1. Cu6SeS5 (P3m1), at 1.5 gigapascals: DFT (PBE) density of electronic states g(E) within roughly 0.4 eV on either side of the Fermi level 0.327 states/eV per atom
2. ordered Ge0.5Si0.5OS (C2), [010], [100] shear strain component = +2.25%: DFT (PBEsol) average nearest-neighbor distance 1.856 Å, shortest Ge nearest-neighbour distance 1.749 Å, longest Ge–X distance (X = first-shell neighbor) 2.234 Å
3. CoFeLi2O4 (C2/m): DFT-LDA (remark: doubtful: it includes the strain energy of another functional's geometry) ΔH_f -1.78 eV per atom
4. AlLaMgO4 (I4mm): DFT (PBE) directionally averaged hole effective mass (harmonic mean) 1.771 mₑ
5. BeCd2S3 (P3m1): DFT (PBEsol) computed E_g (direct) 1.502 eV
6. W3Mo4 (Fmmm), -1.6% biaxial strain in the (001) plane: CHGNet 0.3.0 (machine-learned potential) strain energy per atom 7.006 meV atom⁻¹, average of the two in-plane principal stresses (tension taken as positive) -4.419 GPa
7. Na2SnMoO6 (R-3): DFT (PBE) elastic stiffness constant C13 78.00 GPa, elastic stiffness constant C33 205.3 GPa, elastic stiffness constant C44 31.52 GPa
8. CuInO (Cmme): revPBE (remark: doubtful: the average over energy may be far from the value at the Fermi level itself, and can even change the other way) density of electronic states g(E) within roughly 0.4 eV on either side of the Fermi level 0.141 states/eV per atom